Within optB88-vdW//rev-vdW-DF2, the reaction Ni(Me-amd)2(g) + BH3(g) → Ni(s) + BH2N(C(CH3)(NCH3))(CH3)(g) + HMe-amd(g) (HMe-amd: N,N'-dimethylacetamidine, Me-amd: N,N'-dimethylacetamidinate) (remark: this method missed its lab check, putting depositions too far uphill) is found to have a reaction energy without zero-point or thermal corrections of -2.63 eV, a Gibbs reaction energy at 200 °C, all gases at 1 bar each of -2.48 eV, a Gibbs reaction energy at 300 °C, all gases at 1 bar each of -2.48 eV and a Gibbs reaction energy at 400 °C, all gases at 1 bar each of -2.47 eV.
Pca2₁ ZrO2 with an uncompensated oxygen-vacancy concentration of 1.56% of the O sublattice (film normal (001), -2% biaxial strain, Zr32O63 supercell, collective polarization reversal through the tetragonal phase) was studied in GGA-PBEsol (remark: the same calculation in r2SCAN+rVV10 missed its lab check; real films switch at far lower fields), where its intrinsic coercive field from max. dE/dP along the path, forward switching equals 10.8 MV/cm and its intrinsic coercive field from the maximum slope of the switching path, backward equals 10.8 MV/cm.